Calculations on K3RbHgP2 (space group R3m) with r2SCAN yield a density of 2.983 g/cm³, a mean distance to the nearest neighbour of 2.948 Å, a lattice constant a of 5.699 Å, a lattice constant c of 27.62 Å and a mean distance from the Hg site to its 2 nearest neighbours of 2.394 Å.
Calculations on Cu2Ga2S5 (space group P63/mmc) with r²SCAN+rVV10 yield a density of 4.268 g/cm³, a mean distance to the nearest neighbour of 2.304 Å, a lattice constant a of 3.602 Å, a lattice constant c of 29.57 Å and a mean distance from the Cu site to its 7 nearest neighbours of 2.495 Å.
With PBEsol, we obtain for Cr5Al2CN2 (space group R-3m) (AFM, alternating (11-20) planes) a density of 5.670 g/cm³ and a mean distance to the nearest neighbour of 2.090 Å.
With r2SCAN, we obtain for A15 trimolybdenum silicide (-1.5% (001) biaxial strain) a density of 9.163 g/cm³, a mean distance to the nearest neighbour of 2.493 Å, a shortest distance from Si to its first shell of neighbours of 2.692 Å, a longest distance from Si to its first shell of neighbours of 2.747 Å and a strain normal to the (001) plane of 0.930 %. When unstrained Mo3Si (A15, Pm-3n) is measured, the density is 8.97 g/cm³ (from lattice constants, X-ray).
Calculations on Ba2SrO3 (space group C2/m) (C2/m ordered phase) with HSE06 yield a density of 5.739 g/cm³, a mean distance to the nearest neighbour of 2.653 Å, a lattice constant a of 6.624 Å, a lattice constant b of 11.47 Å, a lattice constant c of 6.627 Å and a β of the conventional cell of 109.4 °.
With HSE06+D3, we obtain for C10H7I2NO3S (space group P-1) a density of 2.413 g/cm³, a mean distance to the nearest neighbour of 1.286 Å, a lattice constant a of 4.815 Å, a lattice constant b of 7.974 Å, a lattice constant c of 17.47 Å and a mean distance from the I site to its first shell of neighbours of 2.049 Å.
Calculations on ZrTa3Pt2Ge4 (space group P1) (P1 atomic arrangement with 44% mixed pairs) with r2SCAN yield a density of 12.97 g/cm³, a mean distance to the nearest neighbour of 2.542 Å, a lattice constant a of 5.554 Å, a lattice constant b of 7.528 Å and a lattice constant c of 8.773 Å.
Calculations on NdPd2Pb2 (space group I4/mmm) with PBEsol (remark: not the ground state) yield a density of 10.62 g/cm³, a mean distance to the nearest neighbour of 2.857 Å, a lattice constant a of 4.720 Å, a lattice constant c of 10.83 Å and a mean distance from the Pb site to its 5 nearest neighbours of 2.720 Å.
Calculations on BeNaAgSiSe4 (space group C2) with HSE06 yield a density of 4.357 g/cm³, a mean distance to the nearest neighbour of 2.355 Å, a lattice constant a of 8.668 Å, a lattice constant b of 28.74 Å, a lattice constant c of 6.185 Å and a β of the conventional cell of 134.1 °.
Calculations on Mo3VS8 (space group Cmcm) with r²SCAN+rVV10 yield a density of 4.644 g/cm³, a mean distance to the nearest neighbour of 2.370 Å, a lattice constant a of 6.365 Å, a lattice constant b of 11.03 Å and a lattice constant c of 12.13 Å.
Calculations on In3Ga5C6 (space group Pm) with r2SCAN yield a density of 6.251 g/cm³, a mean distance to the nearest neighbour of 2.042 Å, a lattice constant a of 6.307 Å, a lattice constant b of 3.465 Å, a lattice constant c of 9.615 Å and a β of the conventional cell of 104.7 °.
With HSE06, we obtain for Cd3SnSi2O8 (space group C2/m) a density of 5.368 g/cm³, a mean distance to the nearest neighbour of 1.836 Å, a lattice constant b of 6.274 Å, a lattice constant c of 5.281 Å, a β of the conventional cell of 92.34 ° and a mean distance from the Cd site to its first shell of neighbours of 2.335 Å.
With r2SCAN, we obtain for In2Si7 (space group P-31m) a density of 4.374 g/cm³, a mean distance to the nearest neighbour of 2.669 Å, a lattice constant a of 5.075 Å, a lattice constant c of 7.255 Å and a mean distance from the Si site to its 12 nearest neighbours of 2.915 Å.
Calculations on CrPb (space group P213) with PBEsol (remark: not the ground state) yield a density of 10.52 g/cm³, a mean distance to the nearest neighbour of 2.848 Å, a lattice constant a of 5.469 Å and a mean distance from the Pb site to its 13 nearest neighbours of 3.144 Å.
With r2SCAN, we obtain for TiCo2Si6 (space group P-3m1) a density of 4.449 g/cm³, a mean distance to the nearest neighbour of 2.310 Å, a lattice constant a of 3.647 Å, a lattice constant c of 10.83 Å and a mean distance from the Co site to its 8 nearest neighbours of 2.294 Å.
With r2SCAN, we obtain for WCrIr6 (space group P4/mmm) a density of 20.22 g/cm³, a mean distance to the nearest neighbour of 2.721 Å, a lattice constant a of 5.444 Å, a lattice constant c of 3.851 Å and a mean distance from the W site to its 12 nearest neighbours of 2.721 Å.
Calculations on Au3Cu (space group P63/mmc) with r2SCAN yield a density of 16.83 g/cm³, a mean distance to the nearest neighbour of 2.777 Å, a lattice constant a of 5.618 Å, a lattice constant c of 4.725 Å and a shortest distance from Au to another atom of 2.766 Å.
With r2SCAN, we obtain for YTaGe (space group I4/mmm) a density of 8.981 g/cm³, a mean distance to the nearest neighbour of 2.849 Å, a lattice constant a of 4.016 Å, a lattice constant c of 15.70 Å and a mean distance from the Ta site to its 8 nearest neighbours of 2.820 Å.
Calculations on Zn2CuGaSe4 (space group Amm2) with r2SCAN yield a density of 5.362 g/cm³ and a mean distance to the nearest neighbour of 2.398 Å.
With r2SCAN, we obtain for Mn2IrO4 (space group Imma) (Imma atomic arrangement with 62% mixed pairs) (remark: not the ground state) a density of 7.553 g/cm³, a mean distance to the nearest neighbour of 1.962 Å, a lattice constant a of 5.809 Å, a lattice constant b of 8.196 Å and a lattice constant c of 6.762 Å.
Calculations on Mo7Ni (space group Im-3m) with PBEsol yield a density of 10.26 g/cm³, a mean distance to the nearest neighbour of 2.678 Å, a lattice constant a of 6.184 Å and a mean distance from the Mo site to its 8 nearest neighbours of 2.678 Å.
Calculations on TiPdTe4 (space group Cm) with r²SCAN+rVV10 yield a density of 6.889 g/cm³, a mean distance to the nearest neighbour of 2.684 Å, a lattice constant a of 13.85 Å, a lattice constant b of 3.880 Å, a lattice constant c of 6.499 Å and a β of the conventional cell of 113.4 °.
With r2SCAN, we obtain for TaIr3Al2 (space group P4/mmm) a density of 15.79 g/cm³, a mean distance to the nearest neighbour of 2.616 Å, a lattice constant a of 2.919 Å, a lattice constant c of 10.02 Å and a mean distance from the Ta site to its 12 nearest neighbours of 2.849 Å.
Calculations on Ca2In (space group Cmcm) (1.5 GPa) with r2SCAN yield a density of 3.529 g/cm³, a mean distance to the nearest neighbour of 3.248 Å, a shortest distance from In to its first shell of neighbours of 3.151 Å and a longest distance from In to its first shell of neighbours of 3.977 Å.
With PBEsol, we obtain for InFeIr2 (space group P4/mmm) (P4/mmm atomic arrangement with 33% mixed pairs) a density of 15.71 g/cm³ and a mean distance to the nearest neighbour of 2.633 Å.
Calculations on RuNiF6 (space group R-3) with r2SCAN yield a density of 4.735 g/cm³, a mean distance to the nearest neighbour of 1.938 Å, a lattice constant a of 4.938 Å, a lattice constant c of 13.64 Å and a mean distance from the Ru site to its 6 nearest neighbours of 1.932 Å.
With r2SCAN, we obtain for Cd3HgS4 (space group R-3m) a density of 6.717 g/cm³, a mean distance to the nearest neighbour of 2.734 Å, a lattice constant a of 3.875 Å, a lattice constant c of 37.98 Å and a mean distance from the Hg site to its 6 nearest neighbours of 2.767 Å.
Calculations on rock-salt HgSe (space group Fm-3m) (started as I4/mmm) with r2SCAN yield a density of 9.833 g/cm³, a mean distance to the nearest neighbour of 2.869 Å, a lattice constant a of 5.737 Å and a shortest distance from Hg to another atom of 2.869 Å. Experiment gives HgSe (tiemannite, F-43m) a density of 8.19 g/cm³.
Calculations on Fe4Ni2InGa (space group P-4m2) with r2SCAN yield a density of 8.647 g/cm³, a mean distance to the nearest neighbour of 2.514 Å, a lattice constant a of 4.126 Å, a lattice constant c of 5.927 Å and a mean distance from the In site to its 8 nearest neighbours of 2.594 Å.
With PBEsol, we obtain for Ni2Fe (space group P2/m) a density of 8.991 g/cm³, a mean distance to the nearest neighbour of 2.443 Å, a lattice constant a of 4.292 Å, a lattice constant b of 2.467 Å, a lattice constant c of 6.045 Å and a β of the conventional cell of 90.63 °. When Ni2Fe (awaruite, Pm-3m) is measured, the density is 8.1 g/cm³ (natural mineral, specific gravity, minor Co, S and SiO2).
Calculations on Ag2MgSnS4 (space group I-42m) with r2SCAN yield a density of 4.244 g/cm³, a mean distance to the nearest neighbour of 2.457 Å, a lattice constant a of 5.651 Å, a lattice constant c of 11.94 Å and a mean distance from the Mg site to its 4 nearest neighbours of 2.466 Å.
With r2SCAN, we obtain for VAu (space group P4/mmm) a density of 13.53 g/cm³ and a mean distance from the Au site to its 12 nearest neighbours of 2.783 Å.